- silicon (100) surface in the 2×1 reconstruction with one hydrogen atom at each end of every dimer, etch step (*Si)2(*SiH)Si• + CH3Cl(g) → (*Si)2(*SiH)SiCl + CH3(g) (the dangling bond taking Cl from CH3Cl), simulation cell of 1.18 nm²: r2SCAN+rVV10 difference in outward supercell dipole between the transition state and the starting surface (TS minus surface) 0.21 e Å, TS Hirshfeld charge (reacting Si atom) 0.05 e, TS Hirshfeld charge (reacting C atom) -0.08 e, TS Hirshfeld charge (reacting Cl atom) -0.07 e, outward surface dipole change per cell from before to after the step, with any gas-phase product removed -0.12 e Å
- reaction Mo((CH3)3CN)2(N(CH3)2)2* → Mo((CH3)3CN)(N(CH3)2)2* + (CH3)3CN* on Si-terminated Mo5Si3(110): harmonic transition-state theory on optB88-vdW//rev-vdW-DF2 (remark: the same calculation in rev-vdW-DF2 missed its lab check on barriers) log₁₀ of the forward rate constant k_f (s⁻¹) at 200 °C -0.4, log₁₀ of the forward rate constant k_f (s⁻¹) at 300 °C 1.5, log₁₀ of the forward rate constant k_f (s⁻¹) at 400 °C 2.9, lg(k_rev/s⁻¹) at 300 °C, site-normalised, unit coverages -10.7, log₁₀ of the surface reaction probability per collision from the gas phase at 300 °C -0.8
- surface step NH3* + F* → NH2* + HF* on an Ir(211) slab carrying 12.8 preadsorbed F atoms per nm², in-plane cell area 1.09 nm²: optB88-vdW//rev-vdW-DF2 (remark: the same calculation in rev-vdW-DF2 missed its lab check on clean surfaces' barriers; the layer rearranges into a higher form than its reference, and a lower one may exist; an adsorbed state may be short-lived) reverse barrier height, E_b,rev, from products at infinite separation on the surface 0.71 eV
- α-cristobalite SiO2(101) with 4.9 single silanols per nm², reaction Al-O-H* + Hf(NMe2)4 → Al-O-Hf(NMe2)3* + HNMe2 (next cycle's ligand exchange; following O-H* + AlMe3 → O-AlMe2* + CH4 and then O-AlMe2* + H2O → O-AlMe(OH)* + CH4 and then O-AlMe(OH)* + H2O → O-Al(OH)2* + CH4; the grafted Al is bonded to one O and one OH of the surface), 1.63 nm² cell: r2SCAN+rVV10 (remark: this method missed its lab check on barriers; a barrierless path may exist; a higher saddle may lie on the way; a lower path may exist; other bonds change too; the starting surface has a lower form) activation barrier relative to the adsorbed state 0.65 eV, E_TS relative to separated reactants -1.49 eV, reverse barrier from the adsorbed products 0.83 eV
- shorted capacitor of tetragonal (P4mm) BaTiO3 (001) on SrO-ended SrRuO3(001) and under TiN(001), 17 cation planes thick, ending in TiO2, cubic perovskite SrRuO3 and rock-salt TiN strained to fit the film, abrupt single-domain model, polarized away from the top interface, reached by spontaneous reversal from the opposite polarity, planes counted from the interface that the polarization points away from: r2SCAN+rVV10 (remark: not checked against measurements; the top electrode is strained by up to 6.1%) layer-averaged cation Bader charge (cation layer 1) 2.19 e, layer-averaged cation Bader charge (cation layer 2) 1.57 e, layer-averaged cation Bader charge (cation layer 3) 2.29 e, layer-averaged cation Bader charge (cation layer 4) 1.56 e, layer-averaged cation Bader charge (cation layer 5) 2.28 e, layer-averaged cation Bader charge (cation layer 6) 1.56 e
- θ-Al2O3 (C2/m, monoclinic), defect pair of a nitrogen substitutional on oxygen and a nitrogen substitutional on oxygen (NO–NO), charge -1, spin 1/2, on the O site with 3 Al at a mean 1.79 Å and the O site with 3 Al at a mean 1.79 Å, about C2h symmetry, nucleus: O with 3 Al at 1.75 to 1.87 Å, 3.04 Å from the atom with the most spin, mean of 2 alike: r2SCAN on HSE06 geometries (remark: this charge is never the stable one) ¹⁷O NQCC 3.84 MHz, site spin magnetisation (Voronoi-cell integration) 0.011 electrons
- half-reaction [GeCl2(OH)3]⁻(aq) + 2 H⁺(aq) + 2 e⁻ → [GeCl2(OH)]⁻(aq) + 2 H2O: ωB97M-V/SMD//B3LYP-D4 with no outer waters (remark: this method missed its lab check; the method's mean absolute error on like measurements is 0.49 V) standard reduction potential vs. SHE -0.02 V
- aniline adsorbed on bare monoclinic ZrO2(001), associative (non-dissociative) adsorption at 0.93 nm⁻²: r2SCAN+rVV10 (remark: the surface is metastable, as it has a lower form) Q_Bader(adsorbate), net 0.08 e, change in vacuum level on adsorption -0.74 eV